Q: What does r²SCAN give for the Ni$_{Pt}$ defect (4-fold site) in Y$_2$Pt$_3$AuAl$_4$ [P$\bar{4}$m2] (1 of 12 replaced)?
A: The DOS within ~0.4 eV of E$_F$ is 0.564 states/eV per atom.

Task: estimate the r²SCAN result for a neutral Y-on-Ir antisite (4-fold site) in Y4Ir7Ge6 [Im-3m] (34-atom cell).
Answer: DOS within ~0.4 eV of E$_F$ 0.334 states/eV per atom

Q: What does BEEF-vdW give for the Ba$_{Sr}$ defect (3-fold site) in Sr$_2$Ag [C2/m] (1 of 24 replaced)?
A: The DOS within ~0.4 eV of E$_F$ is 0.878 states/eV per atom.

Task: estimate the HSE06 result for BaScO$_3$ [Pm$\bar{3}$m].
Answer: DOS within ~0.4 eV of E$_F$ 0.799 states/eV per atom

Q: What does optB88-vdW give for a neutral Se vacancy (site 1 of 2) in ScSe [P63/mmc] (32-atom cell)?
A: The DOS within ~0.4 eV of E$_F$ is 0.610 states/eV per atom.

Q: What does r²SCAN give for the Li$_{Ag}$ defect in ScPt$_2$Ag [I4/mmm] (1 of 8 replaced)?
A: The DOS within ~0.4 eV of E$_F$ is 0.331 states/eV per atom.

Task: estimate the r2SCAN+SOC result for Pd substituting for Au (6-fold site) in Ca2Au9Sn [C2/m] (1 in 27).
Answer: DOS within ~0.4 eV of E$_F$ 0.354 states/eV per atom

Task: estimate the GGA-PBEsol result for the neutral Ta$_{W}$ defect in TaW$_2$ [I4/mmm] (27 atoms/cell).
Answer: DOS within ~0.4 eV of E$_F$ 0.496 states/eV per atom

Q: What does HSE06 give for the neutral Nb$_{i}$ defect in LaNbSi$_3$ [P6$_3$/mmc] (30 atoms/cell)?
A: The DOS within ~0.4 eV of E$_F$ is 0.328 states/eV per atom.

Task: estimate the HSE12s result for a neutral Cr-on-Fe antisite in Mo2Cr3Fe [R-3m] (24-atom cell).
Answer: DOS within ~0.4 eV of E$_F$ 0.667 states/eV per atom

Task: estimate the GGA-PBEsol result for the Pt$_{Co}$ defect in MgZrIrCo [F$\bar{4}$3m] (1 of 8 replaced).
Answer: DOS within ~0.4 eV of E$_F$ 0.450 states/eV per atom, spin polarization ratio near the Fermi energy 5.01 % and largest atomic spin magnetic moment 0.713 μ_B

Task: estimate the SG4 result for the Cd$_{Cu}$ defect in orthorhombic SrCuO$_2$ (1 of 8 replaced).
Answer: DOS within ~0.4 eV of E$_F$ 0.219 states/eV per atom

Q: What does r²SCAN give for the Co$_{V}$ defect (site 1 of 2) in bixbyite V$_2$O$_3$ (1 of 16 replaced)?
A: The DOS within ~0.4 eV of E$_F$ is 0.412 states/eV per atom, the spin polarization ratio near the Fermi energy is 99.56 %, the total magnetization of the cell is 32 μ_B and the largest atomic spin magnetic moment is 2.612 μ_B.

Q: What does GGA-PBEsol give for YFeCo$_3$B [P6/mmm]?
A: The DOS within ~0.4 eV of E$_F$ is 0.917 states/eV per atom, the spin polarization ratio near the Fermi energy is -28.90 % and the largest atomic spin magnetic moment is 2.519 μ_B.
In experiments on it, the ordered moment is 1.1 μB (for Fe, 300 K, 6i site, neutron diffraction).

Task: estimate the LDA result for Nb3Mo3AgAl [R3].
Answer: DOS within ~0.4 eV of E$_F$ 1.076 states/eV per atom

Q: What does MS-PBEl give for the Bi$_{Cu}$ defect in CuAl$_2$O$_4$ spinel (1 of 4 replaced)?
A: The DOS within ~0.4 eV of E$_F$ is 0.249 states/eV per atom, the spin polarization ratio near the Fermi energy is -91.00 %, the total magnetization of the cell is 2 μ_B and the largest atomic spin magnetic moment is 0.634 μ_B.

Q: What does SG4 give for Al substituting for Ge in PtNi3GeSi3 [R3] (1 in 4) (remark: doubtful: the average over energy may be far from the value at the Fermi level itself, and can even change the other way)?
A: The DOS within ~0.4 eV of E$_F$ is 0.384 states/eV per atom.

Q: What does MS-PBEl give for Zr$_5$Rh$_2$Pt [Fmmm]?
A: The DOS within ~0.4 eV of E$_F$ is 1.114 states/eV per atom.

Q: What does MS-B86bl give for the Li$_{Cu}$ defect in Ru$_2$NiCu [P4/mmm] (1 of 9 replaced)?
A: The DOS within ~0.4 eV of E$_F$ is 1.134 states/eV per atom.

Task: estimate the GGA-PBEsol result for CaCuBi$_2$ [P4/nmm] (remark: doubtful).
Answer: DOS within ~0.4 eV of E$_F$ 0.448 states/eV per atom

Q: What does optB86b-vdW give for AgAuCu2In8 [I4/mmm]?
A: The DOS within ~0.4 eV of E$_F$ is 0.360 states/eV per atom.

Task: estimate the HSE06 result for Sc$_2$AsSe [P4/mmm].
Answer: DOS within ~0.4 eV of E$_F$ 0.301 states/eV per atom

Task: estimate the r²SCAN result for a Mg-for-In substitution (Mg(In)) in Cu2InMnSe4 [#121] (sublattice concentration 1/4).
Answer: DOS within ~0.4 eV of E$_F$ 0.412 states/eV per atom, spin polarization ratio near the Fermi energy 62.07 %, total magnetization of the cell 15 μ_B and largest atomic spin magnetic moment 4.207 μ_B

Q: What does vdW-DF3-opt1 give for the P$_{As}$ defect (site 1 of 3) in Zr$_2$CuAs$_4$ [P$\bar{4}$m2] (1 of 16 replaced)?
A: The DOS within ~0.4 eV of E$_F$ is 0.273 states/eV per atom.